r2SCAN meta-GGA run on Nb4Pt (space group C2/m) finished: real dielectric function ε_1(633 nm) = -9.5, imaginary dielectric function ε_2(633 nm) = 32
r2SCAN meta-GGA run on Li4RhHfO6 (space group C2) finished: principal EFG component V_zz at the Rh site = -16.8 ×10²¹ V/m², asymmetry parameter η of the Rh EFG tensor = 0.03, principal EFG component V_zz at the Hf site = 5.90 ×10²¹ V/m², asymmetry parameter η of the Hf EFG tensor = 0.29, absolute value of the nuclear quadrupole coupling constant of hafnium = 481 MHz, highest NQR transition frequency for Hf = 102 MHz
r2SCAN meta-GGA run on K5TeO6 (space group C2/m) finished: O 2p electron count per atom (filled states) = 5.1, occupied O 2p band center relative to the Fermi level = -1.57 eV
r2SCAN meta-GGA run on Ca4MgAu5 (space group P4/mmm) finished: reflectance at 450 nm = 56 %, reflectance at 550 nm = 61 %, reflectance at 633 nm = 59 %, reflectance at 650 nm = 58 %
r2SCAN meta-GGA run on Sr2NiPdP2 (space group P-6m2) finished: imaginary part of the interband dielectric function at 0.5 eV = 5.4, imaginary part of the interband dielectric function at 0.75 eV = 18, imaginary part of the interband dielectric function at 1 eV = 11, imaginary part of the interband dielectric function at 1.25 eV = 10, imaginary part of the interband dielectric function at 1.5 eV = 11, imaginary part of the interband dielectric function at 2 eV = 5.8
r2SCAN meta-GGA run on LaRh6GeSi3 (space group P-6m2) finished: imaginary part of the interband dielectric function at 0.5 eV = 21, imaginary part of the interband dielectric function at 0.75 eV = 36, imaginary part of the interband dielectric function at 1 eV = 28, imaginary part of the interband dielectric function at 1.25 eV = 26, imaginary part of the interband dielectric function at 1.5 eV = 24, imaginary part of the interband dielectric function at 2 eV = 23
r2SCAN meta-GGA run on Sr2AuZn4Si3 (space group P-4m2) finished: CIE L* = 75, CIELAB red-green coordinate a* = -2, CIE b* = -5, C*_ab = 6
r2SCAN meta-GGA run on Ni2CoTe4 (space group Imma) finished: density of states at the Fermi level = 0.40 per eV per atom
r2SCAN meta-GGA run on CuAlF6 (space group R-3) finished: minimum aluminum–fluorine bond distance d_min = 1.81 angstrom, minimum copper–fluorine bond distance d_min = 1.89 angstrom
r2SCAN meta-GGA run on HgAlIO6 (space group P-31c) finished: electron effective mass = 0.29 m_e
r2SCAN meta-GGA run on Cr8Fe (space group I4/mmm) finished: Cr–Cr nearest-neighbor distance = 2.53 angstrom, minimum chromium–iron bond distance d_min = 2.53 angstrom
r2SCAN+U+rVV10 shifted to the HSE06 gap run on CoCl2·4H2O (space group P2_1/c) finished: photon energy at which the direct absorption coefficient reaches 1 μm⁻¹ = 5.22 eV, computed absorption onset relative to the band gap = 0.33 eV, photon energy at which the direct absorption coefficient reaches 10 μm⁻¹ = 6.23 eV, absorption coefficient at 589 nm from direct transitions = 0.00 per μm, ideal solar cell efficiency η (thickness L = 0.5 μm, direct absorption) = 0.0 %
r2SCAN meta-GGA run on Ba3In(BO3)3 (space group R-3) finished: B 2p electron count per atom (filled states) = 1.1, band center ε_2p − E_VBM of occupied B states = -3.97 eV, O 2p electron count per atom (filled states) = 5.1, band center ε_2p − E_VBM of occupied O states = -2.35 eV
r2SCAN+rVV10 run on Y5Te6 (space group C2/m) finished: enthalpy of formation = -1.7 eV atom⁻¹
r2SCAN meta-GGA run on Hf4NbZn5 (space group P4/mmm) finished: net magnetic moment μ = 0.0 Bohr magnetons per atom
r2SCAN meta-GGA run on LaZrPd4Al2 (space group P-6m2) finished: imaginary part of the interband dielectric function at 3 eV = 13, imaginary part of the interband dielectric function at 5 eV = 9.3